Computed values

formula & symmetry & system & functional & remark & result \\
\hline
adsorbate-free anatase TiO2(101) & - & etch step HBr(g) → Br (on 1 Ti) + H (on 1 O) (HBr splitting its H-Br bond, starting over Ti and O), 1.16 nm^2 surface supercell & r2SCAN+rVV10 & not checked against measurements & adsorption energy before reaction (negative if bound) -0.44 eV; reaction energy (from the separated reactants to the product) -1.14 eV \\
Rh(acac)(cod) adsorbed on Rh(111) & - & acac: acetylacetonate, cod: 1,5-cyclooctadiene & detailed balance with unit sticking on optB88-vdW//rev-vdW-DF2 & the same calculation in rev-vdW-DF2 missed its lab check on binding energies & log10 of the desorption rate constant in s⁻¹ (200 °C) -9.2; log10 of the desorption rate constant in s⁻¹ (300 °C) -4.1; log10 of the desorption rate constant in s⁻¹ (400 °C) -0.5 \\
reaction Ti(N(CH3)2)3* → Ti(N(CH3)2)2* + N(CH3)2* on Al-terminated γ-TiAl(110) & - & - & RPBE//rev-vdW-DF2 & may include the slab's own magnetism; the program warned about an electronic state & activation barrier from the adsorbed reactant 1.06 eV \\
the aqueous cleavage of the Si-Si bond of SiH-Si across the dimer of a nine-atom cage cut from Si(100) and capped with H (a cluster model of silicon) by HF & - & 3 further explicit waters, etchant at 1 mol/L, direct path with no adduct & ωB97M-V/SMD//B3LYP-D4 & this method missed its lab check & Gibbs energy of the reactant complex relative to the separated reactants (25 °C) 27.4 kJ/mol; Gibbs energy of the intermediate relative to the separated reactants (with the bond broken and a new group on the center, 25 °C) 86.8 kJ/mol; Gibbs energy of the product complex relative to the separated reactants (25 °C) -46.4 kJ/mol \\
atomic Cl adlayer on Si-terminated NbSi2(10-12) & - & cell cross-section 1.53 nm^2 & rev-vdW-DF2 & not checked against measurements; the surface itself rearranges; at best metastable in rev-vdW-DF2; may be far too high, as forms that rebuild the surface were set aside & mean formation energy per adsorbate (13.0 per nm², against Cl2(g)) -1.39 eV \\
a-InGaZnO (In:Ga:Zn = 4:1:1) & - & In atom (neighbours O at 2.06, 2.10, 2.12, 2.21 and 2.21 Å; nearest metal Ga at 3.12 Å; 2.29 Å from the defect) at an O vacancy (charge +2; the missing O was bonded to 2 In and 2 Ga; nearest metals Ga at 2.2 Å, In at 2.3 Å, In at 2.5 Å, Ga at 2.8 Å and Zn at 3.3 Å) & r2SCAN & such values missed their lab check, which had only other elements; a learned potential made the glass; includes a lasting rearrangement of the glass & quadrupole coupling C_Q of ¹¹⁵In -217 MHz; field-gradient asymmetry η 0.85 \\
chlorine loss from Al(CH3CH(CH2)CH3)2Cl* to give Al(CH3CH(CH2)CH3)2* and Cl* on aluminum-terminated θ-CuAl2(001) & - & - & rev-vdW-DF2 & this method missed its lab check & activation barrier from the adsorbed reactant 0.32 eV; energy of the transition state relative to the gas-phase reactant -1.31 eV \\
an extra Zn atom in phosphosilicate glass with one P to eight Si & - & charge 0, mean over cells & r2SCAN & not checked against measurements; the glass is a bond-switching model; an electronic state is unsure & barrier to migrate 10 Å from its lowest site 1.96 eV \\
diamond cubic Si & Fd-3m & Al on Si's site next to interstitial F, charge 0, C1 symmetry, local vibrational mode: the only one, an asymmetric Si-F-Al stretch & HSE06 at r2SCAN's lattice & - & harmonic wavenumber (64-site cell, one k-point) 725 cm-1 \\
amorphous InGaZnO4 with 6.9 OH per nm² & - & Cl atom (in Cl3HOTa; bonded to Ta; accepting an H bond from O; one of 2 alike) of the adsorbed product of the step O-TaCl4* + H2O → O-TaCl3(OH)* + HCl (earlier: TaCl5 binds at O-H and loses Cl as HCl), coverage 0.86 per nm² & HSE06 ΔSCF on r2SCAN+rVV10 geometries & its lab check passed, but had no case like this; one small patch, and a learned potential made the glass; the surface is metastable, as it has a lower form; the product may have lower forms & core-level Cl 2p3/2 binding energy (from the vacuum level of the adsorbate-free surface, calibrated to one measured line) 203.63 eV \\
CH3C(CH2)NCHC adsorbed on Ni-terminated δ-Ni2Si(100) (axes b < a < c) & - & - & r2SCAN+rVV10//rev-vdW-DF2 & the same calculation in rev-vdW-DF2 missed its lab check; the surface itself rearranges & formation energy (against CH4(g), NH3(g) and H2(g)) 6.16 eV \\
amorphous In-Ga oxide (In:Ga = 1:1) & - & O atom (neighbours Ga at 1.90 Å (which has 4 O), Ga at 1.92 Å (5 O), In at 2.07 Å (5 O)), defect-free, quenched sample 1, 1 eV broadening, energy scale calibrated to ZnO's measured peak & r2SCAN with a full core hole & not checked against measurements; a learned potential made the glass & peak cross-section of the O K-edge absorption (1st of 3 peaks) 1.02 Mb; peak cross-section of the O K-edge absorption (2nd of 3 peaks) 0.86 Mb; peak cross-section of the O K-edge absorption (3rd of 3 peaks) 0.43 Mb \\
4H-SiC & - & Bi atom occupying a Si lattice site (Bi_Si), 4H, hexagonal silicon site, +1 charge state, defect density 1e20 cm⁻³, electron-phonon scattering neglected & r2SCAN + T-matrix and Boltzmann transport & this method missed its lab check on dopants that give free carriers & mean phonon-defect scattering rate from the mass change alone (2 THz) 5.1 ns⁻¹; mean phonon-defect scattering rate from the mass change alone (3 THz) 75 ns⁻¹; mean phonon-defect scattering rate from the mass change alone (4 THz) 900 ns⁻¹; mean phonon-defect scattering rate from the mass change alone (6 THz) 120 ns⁻¹; mean phonon-defect scattering rate from the mass change alone (8 THz) 61 ns⁻¹; mean phonon-defect scattering rate from the mass change alone (12 THz) 69 ns⁻¹ \\
amorphous In-Zn oxide (In:Zn = 1:5) & - & Zn atom (bonded to 4 O; 3.19 Å from the defect) at interstitial H (charge -1; as H on metal; nearest metals Zn at 1.6 Å, Zn at 1.7 Å, Zn at 2.7 Å, Zn at 2.7 Å and Zn at 2.8 Å) & r2SCAN & such values missed their lab check; a learned potential made the glass; usually not the lowest form at this charge & quadrupole coupling C_Q of ⁶⁷Zn 17.9 MHz; field-gradient asymmetry η 0.65 \\
SiO2 (amorphous, dried, strained and exposed Si, free OH: 1.4/nm²) & - & C atom (bonded to 3 H and S) of intact adsorbed MeSH, surface concentration Γ = 0.69 nm⁻² & HSE06 ΔSCF on r2SCAN+rVV10 geometries & not checked against measurements; one small patch, and a learned potential made the glass; the surface is metastable, as it has a lower form & core-level C 1s binding-energy shift (relative to C bonded to 3 H and S in gaseous MeSH) 0.66 eV \\
non-crystalline Al2O3 carrying 7.2 OH per nm² of surface & - & Mo atom (bonded to O and 4 Cl, and to O of the surface) of intact adsorbed MoOCl4, surface concentration Γ = 0.90 nm⁻² & r2SCAN ΔSCF on r2SCAN+rVV10 geometries & not checked against measurements; one small patch, and a learned potential made the glass; the surface is metastable, as it has a lower form; less sure for a transition metal in a compound & initial-state part of the Mo 3d5/2 shift (relative to Mo bonded to O and 4 Cl in gaseous MoOCl4) -0.61 eV \\